With DFT-HSE06, we obtain for rhombohedral ordered Mg0.5Cd0.5O (R-3m) a magnetization M of 0.0 μB/atom.
With DFT-r2SCAN, we obtain for triclinic Y16CoW7O48 (P1) (remark: the magnetic order is undecided) a magnetization M of 0.0 μB/atom.
With DFT-r2SCAN, we obtain for monoclinic TiTa3Nb3 (P2_1/m) a magnetization M of 0.0 μB/atom.
With r2SCANh, we obtain for alpha-Zn2V2O7 (C2/c) a magnetization M of 0.0 μB/atom.